Calculated properties

When Al on In's site next to Al on In's site in bixbyite In2O3 [Ia-3] (charge +1, spin 1/2, on the In site with 6 O at a mean 2.18 Å and the In site with 6 O at a mean 2.19 Å, about C1 symmetry, nucleus: In with 6 O at 2.17 to 2.22 Å, 3.88 Å from the atom with the most spin) is calculated with PBEsol on HSE06 geometries, the ¹¹⁵In nuclear quadrupole coupling constant is 168 MHz and the Voronoi spin population of the atom is 0.003 electrons.